Calculations on CaSnSe<sub>2</sub> in R-3m, rhombohedral ((11-20)-plane biaxial strain: +1.5%) with SevenNet-l3i5 (machine-learned potential) yield a V/N of 28.5 Å^3/atom. Calculations on HfPtS<sub>4</sub> in P2/m, monoclinic (uniaxial [100] strain of +1%) with PBE+D3(BJ) yield a V/N of 19.9 Å^3/atom.